{"formula": "AgGeAs", "sg": "#131", "xc": "PBEsol", "volume [Å³ per atom]": 21.9}
{"formula": "Sn3GeSi2N8", "sg": "#6", "xc": "PBE", "electron effective mass [electron masses]": 0.22}